Simulation summary

crystal	space group	system	theory	remark	result
HfZr2CN2	P-3m1	P_C defect, site fraction 1/4	r²SCAN	-	ΔE_sub 1.47 eV
In4As3P	P-43m	-	r²SCANh	-	computed band gap 0.53 eV
ordered GeTe0.75S0.25	Pm-3m	-	MACE-MPA-0 (machine-learned potential)	-	G_VRH 33.65 GPa; E_VRH 83.51 GPa; ω_max(Γ) of the simulation cell 104.2 1/cm; Poisson's ratio νH in the Hill approximation 0.241; longitudinal wave velocity of the polycrystalline aggregate 4.146 km s⁻¹; transverse wave speed cT in a polycrystalline solid 2.423 km s⁻¹
platinum disulphide (PtS2)	-	2D sheet	HSE06	-	ionization energy 7.02 eV
SnSSe	C2/m	sheet, 2 layers	PBE0@PBE	-	computed Eg^dir 2.538 eV
CoCuAl2	P4/mmm	Cd substituting for Al, 1 in 16	optB88-vdW	doubtful: it includes the strain energy of another functional's geometry	ΔE_sub 1.42 eV
beta-tritin tetranitride	-	(0001) surface, 6.9 Å thick film	r²SCAN	doubtful: it includes the strain energy of another functional's geometry	surface formation energy 1.54 J/m²
hexagonal-diamond germanium	P6_3/mmc	(10-10) surface, H-capped slab of thickness 6.9 Å	HSE06	-	ionization energy 4.85 eV
HfTaNbC3	Imm2	(010) surface, 11.2 Å thick film	r²SCAN+D3(BJ)	-	surface formation energy 2.14 J/m²
K4TiO4	P-1	-	MACE-MPA-0 (machine-learned potential)	-	formation energy from the elements -2.21 eV/atom
BiSbSeTe2	P2/m	2D sheet, 2L	rev-vdW-DF2	-	computed band gap 0.41 eV
ordered Ta0.5Nb0.5N	Imm2	-	GGA-PBE	-	V/N 10.9 Å^3/atom
NaTaO3	Cmcm	(100) surface, 14.4 Å film	GGA-PBE	-	ionization energy 7.21 eV
Sr2ZrTiO6	I4/m	(100) surface, 5.6 Å film	GGA-PBEsol	-	average nearest-neighbour interatomic distance 2.003 Å; height difference between the highest and lowest nuclei in the film 4.776 Å; minimum interatomic distance 1.765 Å
Sc2O2S	P63/mmc	Sn substituting for Sc, 1 in 12	GGA-PBE	doubtful	total spin moment ms of the cell 0.121 μ_B; maximum local spin moment 0.045 μ_B
CuPt-ordered In0.5Ga0.5P	R3m	(11-20) surface, 4.0 Å thick film	LDA	doubtful: it includes the strain energy of another functional's geometry	surface formation energy 0.68 J/m²